RhCuF₈ (#44) / DFT-LDA / heat of formation: -1.5 eV/atom
GaLuO₃ (#161) / MACE-MPA-0 (machine-learned potential) / heat of formation: -2.9 eV/atom
InTe (#160), nanosheet, 1 monolayer / PBE+D3(BJ) / heat of formation: -0.2 eV/atom
HfTi₄VN₆ (#156) / PET-MAD-S 1.6 (machine-learned potential) / heat of formation: -1.8 eV/atom
ordered Mg₀.₂Zn₀.₄Cd₀.₄O (#8) / GGA-PBEsol / heat of formation: -1.5 eV/atom
ordered Sn₀.₅Ge₀.₅Se₂ (#10) / optB88-vdW (remark: doubtful: it includes the strain energy of another functional's geometry) / heat of formation: -0.2 eV/atom
ordered Sc₀.₅Al₀.₅HfZrN (#156) / GGA-PBEsol / heat of formation: -1.1 eV/atom
HgZn3Se4 (Cm) / PET-MAD-S 1.6 (machine-learned potential) / heat of formation: -0.7 eV/atom
Ni2AlIn5 (P2/m) / GGA-PBE / heat of formation: 0.1 eV/atom
SbTaSe₄ (#8) / PBE+D3(BJ) / heat of formation: -0.4 eV/atom
ordered SnS₁.₅Se₀.₅ (#46) / PBE+D3(BJ) (remark: doubtful: it includes the strain energy of another functional's geometry) / heat of formation: -0.5 eV/atom
ordered W₀.₅Mo₀.₅SO, nanosheet / TPSS (remark: doubtful: it includes the strain energy of another functional's geometry) / heat of formation: -1.3 eV/atom